When rhombohedral intermetallic Hf2W3 (space group R-3m) (on the lattice of Ti2W3) is calculated with r²SCAN, the mean nearest-neighbour distance is 2.712 Å and the mean bond length between the Hf site and its 8 nearest neighbours is 2.754 Å.

We ran r²SCAN on orthorhombic beryllium mercury zinc telluride (BeHgZnTe3) (space group Imm2) and found that its lattice parameter a is 4.283 Å, its b-axis lattice constant is 4.291 Å, its c-axis length is 18.67 Å, its ρ_calc is 6.367 g/cm3 and its mean nearest-neighbour distance is 2.599 Å.

We ran SevenNet-l3i5 (machine-learned potential) on rhombohedral intermetallic Mg3Zr2 (space group R-3m) and found that its lowest optical phonon frequency at Γ (imaginary shown as negative) is 54.17 cm^-1.

When BaAgGaSn2 (space group I-4m2) is calculated with LDA, the electronic density of states near the Fermi level (within about 0.2 eV) is 0.313 states/eV per atom.